## α-aluminum(III) oxide, oxygen divacancy (VO–VO), charge +1, spin 1/2, about Ci symmetry, nucleus: Al with 5 O at 1.80 to 1.97 Å, 2.92 Å from the atom with the most spin, mean of 2 alike
DD-PBE0 on HSE06 geometries results
²⁷Al CQ: 5.18 MHz
N↑ − N↓ in the atom's Voronoi cell: 0.080 electrons

## Si-Sn bond-breaking step in wet etching of SiGeSn (modeled by the Si(OH)3-SnH3 cluster) by liquid water, model with 3 extra explicit waters, reacting associatively in pure water
ωB97M-V/C-PCM//B3LYP-D4 results
remark: this method missed its lab check
Gibbs free energy barrier at 25 °C (largest rise from the reactants or any preceding minimum): 61.3 kJ/mol
log10 of the pseudo-first-order Eyring rate constant per bond in s⁻¹ at 25 °C in pure water: 2.1

## dehydrated amorphous SiO2 with strained, exposed Si sites and 1.4 free OH/nm², surface Si atom (bonded to 4 O, and to O of the adsorbate; 1.0 Å below the adsorbate-free surface's top heavy atom) beside intact adsorbed AlMe2(OiPr), at a coverage of 0.69/nm²
r²SCAN+rVV10 results
remark: one small patch, and a learned potential made the glass; the surface is metastable, as it has a lower form; at best metastable, as a reacted form is lower
smallest bond length d(Si–O): 1.68 Å
length of the longest silicon–oxygen bond: 1.79 Å
Si(surface)-O(adsorbate) bond distance: 1.76 Å

## polar orthorhombic (Pca21) ZrO2 with Al on 6.25% of the cation sites and F on 3.12% of the anion sites, stress-free, one quasi-random Zr30Al2O62F2 cell
r2SCAN results
remark: not checked against measurements
⟨ε∞⟩: 4.86

## metathesis reaction In(CH3)3(g) + SiH3N(CH3)2(g) → In(N(CH3)2)(CH3)2(g) + SiH3CH3(g)
transition-state theory with Eckart tunneling on PW6B95-D3(BJ)//ωB97X-D3(BJ) results
remark: not checked against measurements
log10 k at 100 °C (high-pressure limit, k in cm³ molecule⁻¹ s⁻¹): -25.9
log10 k at 200 °C (high-pressure limit, k in cm³ molecule⁻¹ s⁻¹): -23.9
log10 k at 300 °C (high-pressure limit, k in cm³ molecule⁻¹ s⁻¹): -22.6
log10 k at 400 °C (high-pressure limit, k in cm³ molecule⁻¹ s⁻¹): -21.6

## gas-phase dissociation GaMe(CF3)⁺ → Ga(CF3) + CH3⁺
ωB97M-V//ωB97X-D3(BJ) results
remark: not checked against measurements
D(0 K): 4.02 eV

## cubic elemental ruthenium (Ru) [Fm-3m, #225], Mn substituting for Ru at the (111) coherent twin boundary
r2SCAN results
remark: not checked against measurements
segregation energy at the site closest to the fault plane (negative = bound): 0.068 eV
minimum segregation energy among sites near the fault, negative if attractive: -0.070 eV

## cubic copper (Cu) [Fm-3m, #225], unsupported (111) film with a thickness of 2.27 nm, made, 11-layer slab
r2SCAN results
density of states at the Fermi level: 0.295 states/(eV atom)

## gaseous Mo(CO)2, name: dicarbonylmolybdenum
binary-encounter-Bethe (BEB) theory on Hartree-Fock orbitals with an ωB97M-V threshold results
remark: not checked against measurements; Hartree-Fock's electronic state may differ from DFT's; a ground state's spin is unsure
total ionisation cross section σ_ion for 8 eV electrons: 0.125 Å²
total ionisation cross section σ_ion for 10 eV electrons: 0.798 Å²
total ionisation cross section σ_ion for 12 eV electrons: 1.72 Å²
total ionisation cross section σ_ion for 15 eV electrons: 2.89 Å²
total ionisation cross section σ_ion for 20 eV electrons: 4.99 Å²
total ionisation cross section σ_ion for 30 eV electrons: 8.22 Å²

## polar orthorhombic (Pca21) HfO2 with Ta on 12.5% of the cation sites and N on 6.25% of the anion sites, cell and ions relaxed to zero stress, single Hf28Ta4O60N4 SQS cell
r2SCAN results
remark: not checked against measurements
⟨ε∞⟩: 5.05

## gaseous GeCl2(NMe3), name: dichloro(trimethylamine)germanium
ωB97X-D3(BJ) results
Ge–Cl distance (center to ligand): 2.236 Å
Ge–N distance: 2.175 Å
Cl–Ge–Cl angle: 99 deg
θ_Cl-Ge-N: 92 deg

## orthorhombic platinum monosilicide (PtSi) [Pnma, #62], unsupported Ø 0.62 nm nanowire with [001] axial orientation, made, periodic Pt6Si6 cell of 12 atoms, current parallel to the wire, at 300 K
PBEsol on rescaled r²SCAN geometries results
remark: not checked against measurements; partly reconstructed from the ideal cut
ballistic conductance Gb with EF shifted by -0.2 eV: 1.41 G₀
ballistic conductance Gb with EF shifted by -0.1 eV: 0.876 G₀
ballistic conductance Gb with EF shifted by +0.1 eV: 0.910 G₀
ballistic conductance Gb with EF shifted by +0.2 eV: 1.45 G₀